formula	system	functional	remark	kinetic energy of the atoms that stay (at the run's end, after 808 fs) [eV]	gain in potential energy (at the run's end, after 808 fs) [eV]	energy carried off by the damping that stands for the surrounding solid (at the run's end, after 808 fs) [eV]
Cl-passivated 2×1 Si(100) surface with each dimer atom capped by a single Cl	one impact of a neutral 50 eV Kr atom, normal incidence, impact parameter 1.91 Å to Si (1.2 Å below the top) and 0.14 Å to another Si (2.5 Å below the top), slab at 0 K	r²SCAN molecular dynamics	the slab is thin for this impact; one trajectory, not a mean	3.81	12.58	16.39